- Zn2LaPN4 [I-42m, tetragonal], start: r²SCAN: GW (G₀W₀@r2SCAN) theoretical E_gap 3.51 eV